First-principles data

r2SCAN+rVV10 gives the reaction O-H* + Ru(dmbd)(CO)3 → O-Ru(CO)3(dmbd·H)* (Ru(dmbd)(CO)3 = tricarbonyl(2,3-dimethylbutadiene)ruthenium) at a full inhibitor layer of bis(dimethylamino)dimethylsilane (bound by SiMe2(NMe2)2 + H* → SiC4H12N* + C2H7N; 2.1 per nm²), less one molecule per cell, on amorphous SiO2 surface bearing 4.1 OH groups per nm² (slab cell with a surface area of 1.45 nm²) (remark: one patch of a glass that a learned potential made; the reference layer relaxed to a lower form; the slab has a lower form) a Bader charge of the reacting O atom at the transition state of -1.47 e, a Bader charge of the reacting H atom at the transition state of 0.46 e, a Bader charge of the reacting Ru atom at the transition state of 1.06 e and a Bader charge of the reacting C atom at the transition state of -0.36 e.

r2SCAN+rVV10 gives the reaction SiMe3Cl → SiMe3* + Cl* (dissociative adsorption) on uncovered (0001) face of alpha-phase Al2O3 (lateral cell area of 1.37 nm²) a Bader charge of the reacting O atom at the transition state of -1.69 e, a Bader charge of the reacting Al atom at the transition state of 2.57 e, a Bader charge of the reacting Si atom at the transition state of 2.80 e and a Bader charge of the reacting Cl atom at the transition state of -0.79 e.

r2SCAN+rVV10 gives the reaction O-H* + Ru(EtCp)2 → O-Ru(EtCp)* + EtCpH (Ru(EtCp)2 = bis(ethylcyclopentadienyl)ruthenium) at a full inhibitor layer of (dimethylamino)trimethylsilane (bound by SiMe3(NMe2) + H* → SiC3H9* + C2H7N; 2.5 per nm²) on amorphous HfO2 surface bearing 6.7 OH groups per nm² (slab cell with a surface area of 1.19 nm²) (remark: an unconfirmed saddle; one patch of a glass that a learned potential made) a Bader charge of the reacting O atom at the transition state of -1.29 e, a Bader charge of the reacting H atom at the transition state of 0.10 e, a Bader charge of the reacting Ru atom at the transition state of 0.80 e and a Bader charge of the reacting C atom at the transition state of 0.01 e.